the Ni-Ag compound Ni5Ag (Cmmm) (same cell size and shape as Ni5In) was studied in DFT-PBEsol, where its density of states within about 0.2 eV of the Fermi energy equals 1.738 states/eV per atom, its degree of spin polarisation around EF equals -79.39 % and its maximum local spin moment equals 0.619 μB.
Ba2SnGe (barium tin germanide) (Amm2) (+2.25% biaxial strain in (001), no Poisson relaxation) was studied in hybrid DFT (HSE06), where its density of states within about 0.2 eV of the Fermi energy equals 0.244 states/eV per atom, its mean carrier speed at the Fermi energy equals 3.438 10⁵ m/s, its strain-induced change in total energy equals 8.082 meV/atom and its half-trace of the in-plane stress tensor (compression negative) equals 1.529 GPa.
Within PBEsol+SOC, AlCoF6 (aluminum cobalt fluoride) (R-3) is found to have a density of states within about 0.2 eV of the Fermi energy of 0.776 states/eV per atom, a maximum local spin moment of 3.120 μB and a maximum absolute local orbital moment of 0.259 μB.
B2 PtAl (Pm-3m) was studied in DFT-PBEsol, where its density of states within about 0.2 eV of the Fermi energy equals 0.337 states/eV per atom and its mean carrier speed at the Fermi energy equals 9.355 10⁵ m/s.
Within rev-vdW-DF2, the Hf-Ti-Zn compound HfTi2Zn3 (P-3m1) is found to have a density of states within about 0.2 eV of the Fermi energy of 0.390 states/eV per atom.
LiO (lithium oxide) (P4_2/mmc) was studied in BLYP, where its density of states within about 0.2 eV of the Fermi energy equals 0.500 states/eV per atom, its isotropically averaged Drude plasma energy equals 5.545 eV, its unscreened plasma frequency along c equals 9.385 eV, its (ρλ)_avg over directions equals 12.62 10⁻¹⁶ Ω m², its in-plane ρ0 × λ (⊥ c) equals 43.47 10⁻¹⁶ Ω m² and its ρ0λ along c equals 5.215 10⁻¹⁶ Ω m².
Within DFT (r2SCAN), Ti3VC2Si2 (Pm) (remark: doubtful: the average over energy may be far from the value at the Fermi level itself, and can even change the other way) is found to have a density of states within about 0.2 eV of the Fermi energy of 0.543 states/eV per atom.
Within DFT (LDA), the Ni-Cu-Al compound Ni2CuAl5 (Pm) is found to have a density of states within about 0.2 eV of the Fermi energy of 0.360 states/eV per atom.
Ta2Nb2GeSi (P4mm) was studied in DFT (r2SCAN), where its density of states within about 0.2 eV of the Fermi energy equals 0.458 states/eV per atom, its isotropically averaged Drude plasma energy equals 4.567 eV, its free-carrier plasma energy in the ab plane equals 5.063 eV, its unscreened plasma frequency along c equals 3.362 eV, its (ρλ)_avg over directions equals 13.58 10⁻¹⁶ Ω m² and its in-plane ρ0 × λ (⊥ c) equals 11.71 10⁻¹⁶ Ω m².
the Ca-Sc-Zn compound CaScZn4 (F-43m) was studied in N12, where its density of states within about 0.2 eV of the Fermi energy equals 0.514 states/eV per atom.
Within HSE03, Ti2NbCN2 (Imm2) is found to have a density of states within about 0.2 eV of the Fermi energy of 0.293 states/eV per atom.
the Ta-Al-Ga compound Ta6AlGa (Pm-3) was studied in BEEF-vdW, where its density of states within about 0.2 eV of the Fermi energy equals 1.355 states/eV per atom.
Cd3SeC3 (P-6m2) was studied in optB88-vdW, where its density of states within about 0.2 eV of the Fermi energy equals 0.371 states/eV per atom.
Within rSCAN, Hf2CS (R-3m) (same cell size and shape as Hf2CSe) is found to have a density of states within about 0.2 eV of the Fermi energy of 0.312 states/eV per atom and a mean carrier speed at the Fermi energy of 3.914 10⁵ m/s.
Within r2SCAN+D3(BJ)-ATM, Zr3TaC2N2 (R-3m) is found to have a density of states within about 0.2 eV of the Fermi energy of 0.293 states/eV per atom.
LaTi2Si2C (P4/mmm) was studied in hybrid DFT (HSE06), where its density of states within about 0.2 eV of the Fermi energy equals 0.294 states/eV per atom.
Within revTPSS, Pd2In3 (P-3m1) (+2% uniaxial strain along [11-20], other dimensions held) is found to have a density of states within about 0.2 eV of the Fermi energy of 0.309 states/eV per atom.
Within r2SCAN+rVV10, NbNi2Si2 (niobium nickel silicide) (I4/mmm) is found to have a density of states within about 0.2 eV of the Fermi energy of 0.545 states/eV per atom.
Sr2YScPt4Zn2 (C222) was studied in WC, where its density of states within about 0.2 eV of the Fermi energy equals 0.483 states/eV per atom.
the Sc-Zr-Al compound Sc2ZrAl6 (P6/mmm) was studied in DFT (r2SCAN), where its density of states within about 0.2 eV of the Fermi energy equals 0.318 states/eV per atom.
the Nb-Cu-Al compound NbCuAl (P6_3/mmc) was studied in vdW-DF3-opt1, where its density of states within about 0.2 eV of the Fermi energy equals 0.415 states/eV per atom.
Ti4AsSiN2 (P-6m2) (same cell size and shape as Ti4AuSiN2) was studied in DFT (r2SCAN), where its density of states within about 0.2 eV of the Fermi energy equals 0.535 states/eV per atom.
Cu3AlS4 (copper aluminum sulfide) (I-42m) (uniaxial strain ε = +0.75% along [001]) was studied in HISS, where its density of states within about 0.2 eV of the Fermi energy equals 0.552 states/eV per atom.
Within hybrid DFT (HSE06), HfTi3C2N2 (P4/mmm) is found to have a density of states within about 0.2 eV of the Fermi energy of 0.265 states/eV per atom.